Calculated properties

TASK on r2SCAN geometries run on gallium monoarsenide [#216], (111) intrinsic stacking fault, spacing between periodic images d = 46 Å (remark: not checked against measurements; a shift away from the gap comes only from the repetition) finished: calculated band gap narrowing = 0.010 eV, valence band edge relative to the perfect crystal's = 0.020 eV, conduction band edge relative to the perfect crystal's = 0.010 eV
r²SCAN run on zinc telluride [#216], (111) intrinsic stacking fault, in-plane biaxial strain of +2% (positive = tensile), periodic array with 49 Å spacing (remark: not checked against measurements; a shift away from the gap comes only from the repetition) finished: calculated band gap narrowing = -0.017 eV, valence band edge relative to the perfect crystal's = -0.008 eV, conduction band edge relative to the perfect crystal's = 0.009 eV
TASK on r2SCAN geometries run on gallium mononitride [#186], (0001) I2 intrinsic stacking fault, εzz = −3% (z ∥ plane normal), enthalpy at the corresponding fixed σzz, repeat distance 50 Å (remark: not checked against measurements) finished: calculated band gap narrowing = 0.095 eV, valence band edge relative to the perfect crystal's = 0.023 eV, conduction band edge relative to the perfect crystal's = -0.072 eV
HSE06 on r2SCAN geometries run on indium mononitride [#186], IDB* inversion domain boundary on (101̄0), ε⊥ = +3% (tension positive), energies as enthalpies at the resulting constant normal stress, period 32 Å (remark: not checked against measurements; a shift away from the gap comes only from the repetition) finished: calculated band gap narrowing = -0.010 eV, valence band edge relative to the perfect crystal's = 0.002 eV, conduction band edge relative to the perfect crystal's = 0.012 eV